Computed values

r2SCAN+rVV10 predicts that ordered GaSb0.25As0.75 in P-43m has a compression modulus of 69 GPa.

DFT-r2SCAN gives Pb4O7 in Fd-3m an atomic volume of 14.7 Å³/atom.

time-dependent r2SCAN gives RhIr2 in C2/m a main EELS peak energy (TDDFT) of 34.2 eV.

Boltzmann equation in r2SCAN predicts that columbite-type magnesium niobate has a fraction of the phonon thermal conductivity carried by interband tunneling at 300 K (r2SCAN BTE) of 10.22 %, a max/min LTC anisotropy at 300 K (DFT-r2SCAN + BTE) of 1.65, a 300 K lattice thermal conductivity (LTC) in the lowest-κ direction from r2SCAN Boltzmann transport calculations of 4.95 W/(m·K), an average phonon linewidth-to-frequency ratio at 300 K from the Boltzmann transport equation with r2SCAN of 1.66 %, a mean κ_lat at T = 300 K obtained by solving the phonon Boltzmann equation with r2SCAN force constants of 6.13 W/(m·K) and a r²SCAN κ_l,avg at T = 300 K and grain size d = 20 nm of 2.9 W/(m·K).

DFT-r2SCAN gives Sc3AlO in Pm-3m (spin-orbit: if heavy) a logarithmic moment ω_log of the Eliashberg spectral function at the r2SCAN level, after any spin-orbit correction of 25.2 meV, a r2SCAN London penetration depth λ_L in the clean limit, including any SOC correction of 63 nm, a ξ_0 (clean limit, r2SCAN + any SOC correction) of 684 nm and a λ⟨ω²⟩ (r2SCAN, with any SOC correction) of 368 meV².

DFT-HSE06 predicts that NaSr2Nb5O10 in Pmc2_1 has a calculated minimum direct band gap of 2.28 eV.

DD-r2SCANH gives Be2B2O5 in Cmc2_1 a minimum direct energy gap less the fundamental gap with the dielectric-dependent hybrid DD-r²SCANH of 0.00 eV.

DFT-r2SCAN gives K12WO6 in P-3 a formation energy of -1.23 eV per atom.

r2SCAN+rVV10 gives TlCuSe4 in P212121 (temperature: 300) a r2SCAN-BTE phonon thermal conductivity at 300 K, maximised over all directions of 0.61 W/(m·K), an average LTC at 300 K excluding isotope scattering, from r2SCAN Boltzmann transport calculations of 0.40 W/(m·K), a relative weight of four-phonon processes in the scattering of heat-conducting phonons at 300 K (r2SCAN Boltzmann transport) of 17.0 %, a Λ at κ_cum/κ_L = 0.5 (r2SCAN phonon BTE, 300 K) of 7.5 nm, a r2SCAN phonon thermal conductivity in the a direction at 300 K from Boltzmann transport theory of 0.61 W/(m·K) and a BTE-calculated b-direction phonon thermal conductivity κ_ph at 300 K in r2SCAN of 0.29 W/(m·K).

r2SCAN+rVV10 gives AgMg2InS4 in Cmmm a formation energy of -1.10 eV per atom.

r2SCAN+rVV10, from the optical spectrum gives Ge3Te2Se6 in Cccm a free-carrier plasma energy of 3.28 eV.

HSE06 with spin-orbit coupling where it matters, averaged at 300 K, over all directions gives MoSiN4 in R3m an avg. m_h* at the HSE06 level of 0.68 m0.

r2SCAN+rVV10 gives the (001) surface plane of AgZn2AlTe4 in I-42m a surface energy per unit area of 0.48 J/m2.

DFT-r2SCAN predicts that CaMg2(PO4)2 in P-3 has a theoretical density of 2.66 g/cm3, a decomposition energy ΔE_d (compound minus competing phases) of 26 meV/atom and a cohesive energy E_c of 5.62 eV per atom.

r2SCAN, with PBEsol+U's ε∞ gives Ba2InUS6 in P2_1/c a highest Γ-point phonon frequency including LO–TO splitting of 341 cm-1 and a refractive index for light polarised along the slowest principal axis of 2.80.

r2SCAN+U gives CrGeAsO6 in P4_2nm an atomic volume of 9.4 Å³/atom.

r2SCAN+rVV10 gives Pr2IBrCl4 in Pm (remark: 4f moments left out) a magnetic moment per atom of 0.00 μ_B/atom.

DFT-r2SCAN predicts that La2YSi6N11 in P4bm has a magnetic moment per atom of 0.00 μ_B/atom.

r2SCAN+U gives TaWO5 in C2/c a largest atomic magnetic moment of 0.41 μB, a saturation magnetisation μ_0M_s of 0.00 T and a ferromagnetic stabilization energy relative to the lowest competing magnetic order of -6 meV per magnetic atom.

DFT-r2SCAN predicts that the (121) surface plane of TaNiRuB2 in Imm2 (no spin) has a surface energy per unit area of 2.95 J/m2.

DFT-HSE06 gives RuAl2 in I4/mmm a maximum phonon frequency ω_max at Γ (HSE06, no NAC) of 465 cm-1, a HSE06 I_IR of the most intense line of 2136 km/mol per formula unit, a ΣI_IR/V (all modes, HSE06) of 70.49 km/mol per Å³, a relative contribution of the most intense peak to the total infrared intensity at the HSE06 level of 74 % and a strongest IR-active phonon frequency from the HSE06 hybrid functional of 265 cm-1.

DFT-r2SCAN gives the (20-1) surface of Hf3NiGe3 in C2/m (no spin) a surface energy per unit area of 1.53 J/m2.

DFT-r2SCAN predicts that Zr3NbBe2B6 in P6/mmm has a compression modulus of 219 GPa.

DFT (LDA) predicts that the (302) surface plane of Sc6Ti2O13 in Amm2 has a surface energy per unit area of 1.26 J/m2.

DFT-r2SCAN gives Fe3CoSi4 in P2_1 a compression modulus of 218 GPa.

DFT-r2SCAN gives SrTa2V2O11 in Cc an atomic volume of 14.8 Å³/atom.

r2SCAN, from the optical spectrum gives Ba2SrC6F5 in P-6m2 a free-carrier plasma energy of 3.34 eV.

DFT-r2SCAN predicts that the (100) surface plane of CuAl5O8 in F-43m has a surface energy per unit area of 1.00 J/m2.

r2SCAN+U with the gap of HSE06, with independent particles gives TiGeVO6 in P-42_1m a 193 nm k value of the film of 1.28 and a film refractive index at 193 nm of 2.14.

DFT-HSE06 predicts that HfSnO4 in Pmmm has an a-axis lattice thermal conductivity at 300 K (BTE, HSE06) of 23.93 W/(m·K), a lattice thermal conductivity along the b axis at 300 K from the Boltzmann transport equation with HSE06 of 21.25 W/(m·K), a κ_L along c at 300 K (HSE06, phonon BTE) of 39.37 W/(m·K), a phonon MFP at 50% of cumulative κ_L at 300 K from the HSE06 Boltzmann transport equation of 56.4 nm, a κ_L,avg (300 K, isotopically pure, BTE, HSE06) of 28.77 W/(m·K) and a fraction of the scattering of heat-carrying phonons arising from four-phonon (4ph) processes in an HSE06 Boltzmann transport calculation at 300 K of 4.2 %.

DFT-r2SCAN predicts that the (120) surface plane of tungsten oxytetrafluoride (WOF4) in I4 has a surface energy per unit area of 0.06 J/m2.

r2SCAN+rVV10 predicts that CdZn2BeTe4 in P-4m2 has an atomic volume of 28.2 Å³/atom.